DFT results

| Compound | Symmetry | Method | Bulk modulus [GPa] |
|---|---|---|---|
| Sc2InN3 | I4/mmm | MACE-MPA-0 (machine-learned potential) | 176 |